| Compound | System | Method | Remark | Result |
|---|---|---|---|---|
| missing O atom with N added, near the boundary of amorphous Al₂O₃ on amorphous InGaZnO₄ | 1.5 Å into the amorphous InGaZnO4 from interface 1 | HSE06 | one site in one model; a metastable level; includes a wider rearrangement of the stack; this method missed its lab check | 0/-1 trap level above the valence band edge of amorphous InGaZnO₄ 1.60 eV |
| V_O–H complex near the a-SiO₂/a-InGaZnO₄ interface, model 2 | 6.6 Å into the amorphous InGaZnO4 from interface 1 | HSE06 | one site in one model; one charge is only metastable; the glass itself may hold the carrier; the passivant doesn't stay bonded at the defect; includes a wider rearrangement of the stack; its depth differs with its charge; this method missed its lab check | +3/+1 trap level above the valence band edge of amorphous InGaZnO₄ 2.90 eV |